Calculated properties

formula, case, method, remark, result
bare Pt(111) surface, "ordered monolayer of the phosphonic acid C6H2F5O3P (R-PO(OH)2 → RPO3H* + ½ H2, R = pentafluorophenyl), 3.75 molecules per nm², 2 per cell", optB88-vdW on rev-vdW-DF2 geometries, not checked against measurements; includes a rearrangement of the surface, grafting energy per molecule from the vapour onto the ungrafted surface (favourable when negative) -1.54 eV
bare Al(111) surface, "ordered monolayer of the phosphonic acid C2H7O3P (R-PO(OH)2 → RPO3H* + ½ H2, R = ethyl), 3.63 molecules per nm², 1 per cell", optB88-vdW on rev-vdW-DF2 geometries, not checked against measurements; a thicker slab binds a little more weakly, grafting energy per molecule from the vapour onto the ungrafted surface (favourable when negative) -2.88 eV
bare Ta(110), "ordered monolayer of the phosphonic acid C6H7O3P (R-PO(OH)2 → RPO3H* + ½ H2, R = phenyl), 4.35 molecules per nm², 2 per cell", rev-vdW-DF2, "not checked against measurements; a ring has leant over, and binds through its carbons; a proton has passed between the heads, so the equation gives their average form", "grafting energy per molecule from the vapour onto the ungrafted surface (favourable when negative) -3.61 eV; ΔE_rxn per unit area (vs uncoated surface + gas, negative if exothermic) -15.7 eV/nm²"
bare Rh(111) surface, "ordered monolayer of the amine C18H39N (R-NH2 → RNH2*, R = octadecyl), 4.02 molecules per nm², 1 per cell", rev-vdW-DF2, not checked against measurements, "grafting energy per molecule from the vapour onto the ungrafted surface (favourable when negative) -2.61 eV; ΔE_rxn per unit area (vs uncoated surface + gas, negative if exothermic) -10.5 eV/nm²; work function of the unfunctionalized surface 5.49 eV"